Li<sub>8</sub>TiO<sub>6</sub> [R-3, #148]
functional: WC
calculated E<sub>g</sub>^dir: 3.570 eV

GaAl<sub>2</sub>As<sub>3</sub> [Imm2, #44]
functional: HSE06 hybrid DFT
calculated E<sub>g</sub>^dir: 2.331 eV

LaSc3O6 [P3m1], on the lattice of LaY3O6
functional: HSE06 hybrid DFT
calculated E<sub>g</sub>^dir: 4.580 eV

AlBN2 [Amm2]
functional: DFT-LDA
calculated E<sub>g</sub>^dir: 3.044 eV

AgAuY<sub>2</sub>O<sub>4</sub> [P-6m2, #187]
functional: HSE06 hybrid DFT
calculated E<sub>g</sub>^dir: 3.635 eV

gallium oxide [R-3, #148]
functional: PBE0@PBE
calculated E<sub>g</sub>^dir: 4.936 eV
experiment: Ga2O3 (β, C2/m): smallest direct gap 4.9 eV (ARPES)

SnSi<sub>3</sub> [Fmm2, #42], +3% uniaxial strain along [001]
functional: SCAN
remark: doubtful: the gap is so narrow that the bands may be crossed or inverted
calculated E<sub>g</sub>^dir: 0.495 eV

TaVO5 [Pnma]
functional: HSE06 hybrid DFT
calculated E<sub>g</sub>^dir: 3.507 eV

cubic zinc sulfide, -0.5% uniaxial strain along [110]
functional: r2SCAN+D3(BJ)
calculated E<sub>g</sub>^dir: 2.806 eV
experiment: unstrained ZnS (zincblende, F-43m): band gap 3.68 eV (300 K)

K2NaSbCl6 [Fm-3m]
functional: HSEsol
calculated E<sub>g</sub>^dir: 4.033 eV

beryllium telluride [F-43m, #216]
functional: DFT (PBE)
calculated E<sub>g</sub>^dir: 3.627 eV
experiment: smallest direct gap 4.2 eV

CuGaBr<sub>4</sub> [C2/m, #12]
functional: HSEsol
calculated E<sub>g</sub>^dir: 1.761 eV

GeHf2N4 [P21/m]
functional: DFT-LDA
calculated E<sub>g</sub>^dir: 1.624 eV

sulfur [P3<sub>1</sub>21, #152], +0.75% biaxial strain in the (0001) plane
functional: GW (G0W0 from PBEsol)
calculated E<sub>g</sub>^dir: 3.377 eV

Mg6Sb3As [R-3m]
functional: HSE06@PBE
calculated E<sub>g</sub>^dir: 0.814 eV

Ga<sub>2</sub>AlP<sub>2</sub>As [P3m1, #156], -1.2% biaxial strain in the (0001) plane
functional: HSE06@PBE
calculated E<sub>g</sub>^dir: 2.132 eV